{"compound": "CoOsS4", "space_group": "P21/c", "method": "r2SCAN meta-GGA", "bulk modulus K [GPa]": 148}
{"compound": "monoclinic Li2SnSe3", "space_group": "#9", "method": "r2SCANh", "formation enthalpy [eV per atom]": -1.0}